Calculated properties

Within vdW-DF3-opt2, the (101) facet of tetragonal AuCu (I4_1/amd) (d_slab = 10.3 Å) is found to have a workfunction of 5.03 eV. Within LDA, the (11-20) facet of rhombohedral InGaF6 (R-3) (d_slab = 10.3 Å) is found to have a CBM depth below vacuum of 6.94 eV. The (010) facet of orthorhombic La2WN4 (Fddd) (d_slab = 8.0 Å) was studied in r²SCAN, where its surface energy σ equals 1.46 J/m². cubic RhCo3N (Pm-3m) was studied in GGA-PBEsol, where its mean density of states in a window of roughly ±0.4 eV centred on E_F equals 1.230 states/eV per atom, its DOS spin polarization near E_F equals -47.56 % and its maximum spin magnetic moment on a single atom equals 1.552 Bohr magnetons.